Simulation summary

[transition-state theory on rev-vdW-DF2//r2SCAN+rVV10] SiO2(101) surface (α-cristobalite) bearing 4.9 OH/nm² as single silanols, reaction O-Cr(C5H5)* + H2O → O-Cr(OH)* + CpH (co-reactant's ligand exchange; following O-H* + CrCp2 → O-Cr(C5H5)* + CpH; the grafted Cr is bonded to one O and one OH of the surface), surface cell area 1.63 nm² (remark: r2SCAN+rVV10 missed its lab check on barriers; a lower path may exist; the products lie above the transition state): decadic logarithm of the rate per available site in 1/s, from the gas phase over the barrier, at 1 Torr and 100 °C = -0.8, decadic logarithm of the rate per available site in 1/s, from the gas phase over the barrier, at 1 Torr and 200 °C = -0.5, decadic logarithm of the rate per available site in 1/s, from the gas phase over the barrier, at 1 Torr and 300 °C = -0.3, decadic logarithm of the rate per available site in 1/s, from the gas phase over the barrier, at 1 Torr and 400 °C = -0.1, log10 k (s⁻¹) for barrier crossing from the adsorbed state, 100 °C = 0.3, log10 k (s⁻¹) for barrier crossing from the adsorbed state, 200 °C = 2.7
[RPBE//rev-vdW-DF2] surface reaction SiCl2CH3* → CH3* + SiCl2* on tetragonal MoSi2(110) (Mo/Si termination) (remark: not checked against measurements): surface reaction energy ΔE, each adsorbate in its own cell = 0.57 eV